Computed values

crystal; symmetry; method; theoretical smallest valence-to-conduction band separation at the same k-point [eV]
CuH6LaSr; Cm, monoclinic; r²SCANh; 0.90
AsMgNa; P4/nmm, tetragonal; HSE06; 1.78
Cl3Ir2Te2Tl; Cmcm, orthorhombic; HSE06; 2.14
NaO8Ta3; I-4, tetragonal; HSE06; 4.50